Simulation summary

At the HSE06 level, an O vacancy with 2 N in place of 2 O beside it near the interface of amorphous HfO2 on amorphous In2O3 (0.6 Å into the amorphous In2O3 from interface 1) (remark: one site in one model; one charge is only metastable; the glass itself may hold the carrier; includes a wider rearrangement of the stack; this method missed its lab check) shows a thermodynamic charge-state transition energy (+1/0) measured from the valence band top of amorphous In2O3 of 2.67 eV.